DFT results

PET-MAD-S 1.6 (machine-learned potential) gives a nanosheet of BiSbSeTe2 an in-plane ⟨Y_2D⟩ of 50.31 N/m.
PW91 gives Ta2W3 (No. 69) (-1.2% (010) biaxial strain) a calculated energy band gap of 0.0 eV.
LDA gives SnSb7 (No. 160) an average DOS within approximately ±0.2 eV of the Fermi level of 0.338 states/eV per atom.
HSE06@PBE predicts that LiSb3S8 (No. 14) (pressurized to 3 GPa) has a calculated smallest direct gap of 0.900 eV.
PBE0 predicts that Mg4SnSiO8 (F-43m) has a calculated smallest direct gap of 5.707 eV.
PBE0@PBE gives CsAuSe (No. 63) (+0.75% (001) biaxial strain) a calculated smallest direct gap of 3.497 eV.
rev-vdW-DF2 gives PbSiGe2 (No. 25) (uniaxial strain ∥ [100]: +3%) an atomic volume of 28 A^3/atom.
GGA-PBEsol gives Pb2SbNbO6 (Amm2) (+2.4% biaxial strain in the (001) plane) (remark: doubtful) a harmonic mean of the directional hole effective masses of 1.130 m0.
r²SCAN predicts that TaMnFe4 (No. 187) has a total magnetic moment per atom of 1.9 μB/atom.
GGA-PBEsol gives Sn4Si4C5Ge3 (No. 6) (-1.5% (100) biaxial strain) (remark: doubtful) a strain energy of 5.631 meV per atom.
SCAN gives Sn3Se2O4 (C2) a calculated smallest direct gap of 1.236 eV.
GGA-PBE gives CaZnO2 (No. 115) a calculated smallest direct gap of 2.010 eV.
GGA-PBE gives Y2O2Se (No. 164) (uniaxial strain ∥ [0001]: -1%) an average transverse strain of 0.272 %.
MACE-MPA-0 (machine-learned potential) gives Ge13Sn3 (Cm) an atomic volume of 26 A^3/atom.
GGA-PBE predicts that RuNbO4 (No. 65) has an atomic volume of 11 A^3/atom.
GGA-PBE predicts that TiNbC2 (No. 123) has an E_form of -0.8 eV/atom.